Simulation summary

transition-state theory on ωB97M-V//r²SCAN+rVV10 predicts that the reaction O-H* + HfCl4 → O-HfCl3* + HCl at a full inhibitor layer of butanethiol (bound by BuSH + NH2* → C4H9S* + NH3; 3.8 per nm²), less one molecule per cell, on aminated (001) surface of monoclinic HfO2 with bridging NH2 and OH densities of 3.8 and 3.8 nm⁻², respectively (supercell area 1.06 nm², p_gas = 10 Pa) (remark: not checked against measurements; no saddle was found; the products lie above the transition state; the slab has a lower form; with estimated vibrations) has a log10 of the net rate per site in s⁻¹, ignoring competing reactions (150 °C) of -7.2, a log10 of the net rate per site in s⁻¹, ignoring competing reactions (250 °C) of -2.6 and a log10 of the net rate per site in s⁻¹, ignoring competing reactions (350 °C) of 0.5.

transition-state theory on optB88-vdW//r²SCAN+rVV10 predicts that the reaction Ru(C6H6)(chd) → C12H13Ru* + H* (by C-H scission; Ru(C6H6)(chd) = (benzene)(1,3-cyclohexadiene)ruthenium) on bare copper(111) (supercell area 0.88 nm², p_gas = 10 Pa) (remark: r2SCAN+rVV10 missed its lab check on sticking probabilities; assumes that the H is carried off) has a log10 of the net rate per site in s⁻¹, ignoring competing reactions (150 °C) of -1.8, a log10 of the net rate per site in s⁻¹, ignoring competing reactions (250 °C) of -1.6, a log10 of the net rate per site in s⁻¹, ignoring competing reactions (350 °C) of -1.4 and a log10 of the net rate per site in s⁻¹, ignoring competing reactions (450 °C) of -1.2.

transition-state theory on rev-vdW-DF2//r²SCAN+rVV10 gives the reaction Ru(tmm)(CO)3 → Ru(tmm)(CO)2* + CO* (Ru(tmm)(CO)3 = tricarbonyl(trimethylenemethane)ruthenium) at a full inhibitor layer of isopropanol (bound by iPrOH → C3H7O* + ½ H2; 5.0 per nm²) on bare TiN(100) (1.78 nm² cell, gas at 10 Pa) (remark: not checked against measurements; its electronic state is in doubt; the product can fall back, so it assumes a further step that takes 1 s; with estimated vibrations) a log10 of the net rate per site in s⁻¹, ignoring competing reactions (150 °C) of -26.6, a log10 of the net rate per site in s⁻¹, ignoring competing reactions (250 °C) of -22.2 and a log10 of the net rate per site in s⁻¹, ignoring competing reactions (350 °C) of -20.5.

transition-state theory on ωB97M-V//r²SCAN+rVV10 gives the reaction MoOF3* + H2 → MoHOF2* + HF on amorphous Al2O3 with 7.2 OH per nm², carrying the product of O-H* + MoOF4 → O-MoOF3* + HF (supercell area 1.11 nm², p_gas = 10 Pa) (remark: not checked against measurements; a lower path may exist; one patch of a glass that a learned potential made; the slab has a lower form) a log10 of the net rate per site in s⁻¹, ignoring competing reactions (150 °C) of -14.2, a log10 of the net rate per site in s⁻¹, ignoring competing reactions (250 °C) of -11.0, a log10 of the net rate per site in s⁻¹, ignoring competing reactions (350 °C) of -8.9 and a log10 of the net rate per site in s⁻¹, ignoring competing reactions (450 °C) of -7.3.